With HSE06 hybrid DFT, we obtain for AgGaMg2Se4 [Pmn2_1] a calculated band gap of 2.56 eV. Calculations on Ca5Ga6O14 [Cm] with r2SCAN meta-GGA yield a net moment of 0.00 μB/atom.